compound	space group	case	functional	result
InCd₂SbO₆	R3	lattice fixed to that of Mg₂InSbO₆	SevenNet-0+D3(BJ) (machine-learned potential)	polycrystalline shear modulus in the Voigt-Reuss-Hill approximation 47.19 GPa; isotropic Young's modulus in the Voigt–Reuss–Hill (VRH) scheme 133.1 GPa; single-crystal elastic constant C11 365.1 GPa; single-crystal elastic constant C12 278.2 GPa; single-crystal elastic constant C13 214.4 GPa; single-crystal elastic constant C33 235.3 GPa
IrPd₃ intermetallic	Pm3̄m	lattice fixed to that of IrRh₃	SOGGA	polycrystalline shear modulus in the Voigt-Reuss-Hill approximation 123.4 GPa; isotropic Young's modulus in the Voigt–Reuss–Hill (VRH) scheme 329.9 GPa; single-crystal elastic constant C11 436.1 GPa; single-crystal elastic constant C12 285.5 GPa; single-crystal elastic constant C44 171.9 GPa; νH 0.336
CaSc₂CSn	P4/mmm	-	PET-OMAD-S (machine-learned potential)	polycrystalline shear modulus in the Voigt-Reuss-Hill approximation 72.35 GPa; isotropic Young's modulus in the Voigt–Reuss–Hill (VRH) scheme 168.8 GPa; single-crystal elastic constant C11 200.2 GPa; single-crystal elastic constant C12 51.09 GPa; single-crystal elastic constant C13 22.24 GPa; single-crystal elastic constant C33 173.1 GPa
NbPt2Ni	I4/mmm	-	PET-OMat-S (machine-learned potential)	polycrystalline shear modulus in the Voigt-Reuss-Hill approximation 94.25 GPa; isotropic Young's modulus in the Voigt–Reuss–Hill (VRH) scheme 249.1 GPa; single-crystal elastic constant C11 304.6 GPa; single-crystal elastic constant C12 199.9 GPa; single-crystal elastic constant C13 187.8 GPa; single-crystal elastic constant C33 331.6 GPa
CdClI	P2₁/m	-	DFT (LDA)	polycrystalline shear modulus in the Voigt-Reuss-Hill approximation 9.28 GPa; isotropic Young's modulus in the Voigt–Reuss–Hill (VRH) scheme 24.10 GPa; νH 0.298
CdHg3Se4	R3m	-	vdW-DF2	polycrystalline shear modulus in the Voigt-Reuss-Hill approximation 10.21 GPa; isotropic Young's modulus in the Voigt–Reuss–Hill (VRH) scheme 27.87 GPa; single-crystal elastic constant C11 51.83 GPa; single-crystal elastic constant C12 27.32 GPa; single-crystal elastic constant C13 23.70 GPa; single-crystal elastic constant C33 55.05 GPa
Ta3Co4Ge2Si2	Immm	-	MACE-MPA-0 (machine-learned potential)	polycrystalline shear modulus in the Voigt-Reuss-Hill approximation 108.1 GPa; isotropic Young's modulus in the Voigt–Reuss–Hill (VRH) scheme 280.6 GPa; νH 0.298; polycrystalline longitudinal sound velocity 5.840 km/s; polycrystalline shear wave velocity 3.133 km/s; θD^el 438.1 K
La2NSF	C2/m	-	PET-MAD-S 1.6 (machine-learned potential)	polycrystalline shear modulus in the Voigt-Reuss-Hill approximation 24.48 GPa; isotropic Young's modulus in the Voigt–Reuss–Hill (VRH) scheme 64.18 GPa; νH 0.311; polycrystalline longitudinal sound velocity 4.108 km/s; polycrystalline shear wave velocity 2.153 km/s; θD^el 257.6 K